orthorhombic CuS$_{4}$ScSn (space group Imma, #74) | r²SCAN | computed minimum direct band gap with spin-orbit coupling: 0.23 eV
C7H3NO4Pb (space group P21/c) | r2SCAN+rVV10 | computed minimum direct band gap with spin-orbit coupling: 2.87 eV